{"formula": "diffusion of the Al vacancy along the Σ11 (113)[1-10] symmetric tilt grain boundary in L12 Al3Sc", "xc": "r²SCAN", "remark": "not checked against measurements", "segregation energy from the same defect in bulk Al3Sc (negative if bound) [eV]": -0.01}
{"formula": "diffusion of the interstitial O along the coincidence interface of Al3Sc(111) with Ta-terminated WC-type TaN(0001)", "case": "1:4 lattice match, 0° rotation, strains of -1.6% and -1.6% in TaN", "xc": "RPBE", "remark": "the same calculation in r2SCAN missed its lab check; an idealized interface", "segregation energy from the same defect in bulk Al3Sc (negative if bound) [eV]": -0.11}
{"formula": "diffusion of the Al vacancy along the coincidence interface of Al3Sc(111) with Si-terminated 3C-SiC(111)", "case": "4:13 lattice match, 13.9° rotation, strains of 4.1% and 4.1% in SiC", "xc": "PBEsol", "remark": "the same calculation in r2SCAN missed its lab check; an idealized interface", "segregation energy from the same defect in bulk Al3Sc (negative if bound) [eV]": -0.62}